We ran PBEsol on Co4Ga3Sn (P4/mmm) (-0.75% uniaxial strain along [100]) and found that its density of states within about 0.2 eV of the Fermi level is 0.631 states/eV per atom, its energy relative to the unstrained cell is 0.409 meV/atom and its uniaxial stress, positive in tension is -1.407 GPa.
We ran PET-OMat-S (machine-learned potential) on Ir2RhCu21 (P2/m) and found that its shear modulus (Hill average) is 49.73 GPa, its Young's modulus (Hill average) is 135.2 GPa, its Poisson's ratio (Hill average) is 0.359, its longitudinal speed of sound in a polycrystal is 4.679 km/s, its transverse speed of sound in a polycrystal is 2.195 km/s and its elastic Debye temperature is 319.4 K.
When Ba3FeNb2O9 (P-3m1, no. 164) is calculated with PBEsol, the lowest optical phonon at the zone centre (negative if imaginary) is 95.60 cm⁻¹.
When Ga5As2Sb3 (R3m) is calculated with PBEsol, the density of states within about 0.2 eV of the Fermi level is 0.035 states/eV per atom.
When InAl3PSb3 (Pmm2, no. 25) is calculated with MACE-MPA-0 (machine-learned potential), the volume is 28 Å³/atom.
We ran v2-sregTM on NaAlSiSe4 (I-4) and found that its theoretical smallest direct gap is 3.105 eV.
When CuHg2InS4 (Cm, no. 8) is calculated with PET-OMat-S+D3(BJ) (machine-learned potential), the volume is 23 Å³/atom.
We ran PBEsol on a 2D form of AuF (on the lattice of TlF) and found that its ionization energy is 7.0 eV.
We ran GW (G0W0 from HSE06) on Ge3SeTe2 (I4/mmm) (remark: doubtful: the gap is so narrow that the bands may be crossed or inverted) and found that its theoretical smallest direct gap is 0.182 eV.
We ran SevenNet-0 (machine-learned potential) on Sr2IrCoSi2 (P-4m2, no. 115) (remark: doubtful: it relaxed to a cell whose proportions differ from the given one's by over 8%) and found that its shear modulus (Hill average) is 21.82 GPa, its Young's modulus (Hill average) is 55.57 GPa, its elastic constant C11 is 109.9 GPa, its elastic constant C12 is 39.52 GPa, its elastic constant C13 is 27.21 GPa and its elastic constant C33 is 33.33 GPa.
We ran LDA on AlSBr (P3m1) (remark: doubtful: it includes the strain energy of another functional's geometry) and found that its energy of formation is -1.3 eV/atom.
We ran HSE06 on MgCd3Zn2S6 (P3m1, no. 156) (-3% biaxial strain in the (11-20) plane) and found that its strain normal to the (11-20) plane is 3.397 %.
When C4H9P7 (P21/m, no. 11) is calculated with LDA, the density of states within about 0.4 eV of the Fermi level is 0.086 states/eV per atom.
We ran r²SCAN on LiSb3O4Cl2 (Amm2, no. 38) and found that its transverse speed of sound in a polycrystal is 2.302 km/s and its elastic Debye temperature is 300.3 K.
When CaSnS2 (P4/nmm, no. 129) (started as Pmn21) is calculated with HSE06, the theoretical smallest direct gap is 0.914 eV and the energy relative to the P21/m structure is -0.01 meV/atom.
When Y2Cu4As5 (I4/mmm, no. 139) (+1.6% uniaxial strain along [110]) is calculated with r²SCAN, the volume is 18 Å³/atom.